Simulation summary

At the transition-state theory on optB88-vdW//r2SCAN+rVV10 (no better than guessing on published processes) level, the initial uptake of tricarbonyl(trimethylenemethane)ruthenium after the inhibitor CF3COOH (100 Pa; a layer with a one-molecule gap in each cell wherever it stays) on bare ruthenium(0001) versus amorphous SiO2, OH coverage 4.1 nm⁻² (precursor at 10 Pa) (remark: r2SCAN+rVV10 missed its lab check on sticking probabilities; first steps on ideal surfaces, not a film's selectivity; one patch of a glass that a learned potential made; the reference surface relaxed to a lower form; the slab has a lower form; this approach missed its lab check on selectivity) shows a log10 uptake rate on Ru(0001) minus log10 uptake rate on SiO2 at 150 °C of -24.5.